{"formula": "NiCoFeMn", "sg": "#119", "xc": "HSE06", "magnetic moment per atom [μB per atom]": 2.26, "measured": "NiCoFeMn (fcc, Fm-3m): saturation moment per atom 0.19 μB (as-cast, not at 0 K)"}
{"formula": "Au3Ni3Te8", "sg": "#166", "case": "bismuth on the gold site (6-fold site), 1/6 substitution", "xc": "r²SCAN+SOC", "DOS within ~0.4 eV of EF [states/eV per atom]": 0.587}
{"formula": "Nb8Ir", "sg": "I4/mmm", "case": "(100) surface, 19.4 Å film", "xc": "r²SCAN+SOC", "E_surf [J/m^2]": 2.88}
{"formula": "Sn3NiPd2La3(10-10) surface", "sg": "#189", "case": "19.7-Å-thick slab", "xc": "r²SCAN+rVV10", "calculated band gap Eg [eV]": 0.00}
{"formula": "In2Al2P3As", "sg": "Fmm2", "case": "Sn substituting for As, 1 in 4", "xc": "r²SCAN+rVV10", "net μ_spin per cell [Bohr magnetons]": 0.926, "maximum local spin moment [Bohr magnetons]": 0.145}
{"formula": "Ag7Cu", "sg": "Cmmm", "case": "(100) surface, 11.7 Å film", "xc": "PBEsol", "calculated band gap Eg [eV]": 0.00}
{"formula": "Y5S7", "sg": "C2/m", "case": "Br substituting for S (site 2 of 4), 1 in 21", "xc": "rev-vdW-DF2", "DOS within ~0.4 eV of EF [states/eV per atom]": 0.249}
{"formula": "zinc-blende GaAs", "sg": "F-43m", "case": "Sb substituting for Ga, 12.5% Sb", "xc": "LAK", "remark": "doubtful", "net μ_spin per cell [Bohr magnetons]": 0.120, "maximum local spin moment [Bohr magnetons]": 0.017}
{"formula": "ordered ZnS0.2Se0.4Te0.4(010) surface", "sg": "#8", "case": "6.1-Å-thick slab", "xc": "r²SCAN", "electron affinity (EA) [eV]": 3.51}
{"formula": "VPd3", "sg": "Pm-3m", "case": "Mo substituting for V, 25% Mo", "xc": "LDA", "net μ_spin per cell [Bohr magnetons]": 5.439, "maximum local spin moment [Bohr magnetons]": 1.384}
{"formula": "Cu4Zn3Al2", "sg": "P-3m1", "xc": "r²SCAN", "average volume per atom [Å^3/atom]": 12.8}
{"formula": "chalcopyrite silver gallium ditelluride", "case": "mercury on the gallium site, 1/8 substitution", "xc": "PET-OMAD-S+D3(BJ) (machine-learned potential)", "ΔE_sub [eV]": 0.76}
{"formula": "In3Rh2Sc3", "sg": "#189", "xc": "r²SCAN", "cell length a [Å]": 7.452, "c [Å]": 3.288, "volumetric mass density [g/cc]": 7.194, "average nearest-neighbor distance ⟨dNN⟩ [Å]": 2.827, "average bond length from Sc to its 12 closest atoms [Å]": 3.040}
{"formula": "C2Sn5Pb", "sg": "#25", "xc": "r²SCAN", "average Sn nearest-neighbor distance [Å]": 2.201}
{"formula": "Zn5Pd2", "case": "thin (100)-oriented layer, t ≈ 13 Å, outermost Zn atoms replaced with Hg", "xc": "HSE06", "calculated band gap Eg [eV]": 0.00}
{"formula": "Zn2AuNi3(110) surface", "sg": "#123", "case": "4.0-Å-thick slab", "xc": "PBEsol", "DOS within ~0.2 eV of EF [states/eV per atom]": 0.648}
{"formula": "MgCd2HgTe4", "sg": "Amm2", "case": "neutral Mg vacancy, 32-atom cell", "xc": "r²SCAN", "average outward displacement of the defect's nearest neighbors [Å]": -0.199, "largest displacement magnitude among host-lattice atoms [Å]": 0.239}
{"formula": "GaZn2NiIr2Zr3", "sg": "#8", "case": "neutral nickel antisite on the zinc site, 27-atom supercell", "xc": "HSE06", "DOS within ~0.4 eV of EF [states/eV per atom]": 0.531}
{"formula": "Sc5Fe2Cu", "sg": "Fmmm", "xc": "TM", "DOS within ~0.4 eV of EF [states/eV per atom]": 1.151}
{"formula": "Cu2SiS3", "sg": "Imm2", "case": "(010) surface, 10.8 Å film", "xc": "HSE06", "E_surf [J/m^2]": 0.23}
{"formula": "BaCaCdPAs", "sg": "Cmc21", "case": "(100) surface, 8.7 Å film", "xc": "HSE12s", "calculated lowest direct bandgap [eV]": 1.252}
{"formula": "Mo2Si", "sg": "#140", "case": "neutral molybdenum vacancy defect, 24-atom supercell", "xc": "r²SCAN", "average outward displacement of the defect's nearest neighbors [Å]": -0.018, "largest displacement magnitude among host-lattice atoms [Å]": 0.175}
{"formula": "Zr2S", "sg": "#194", "case": "neutral zirconium vacancy defect, 24-atom supercell", "xc": "HSE12", "DOS within ~0.4 eV of EF [states/eV per atom]": 0.303}
{"formula": "B2NP", "sg": "P-4m2", "case": "(100) surface, 10.1 Å film", "xc": "TPSS", "remark": "doubtful", "workfunction [eV]": 4.85}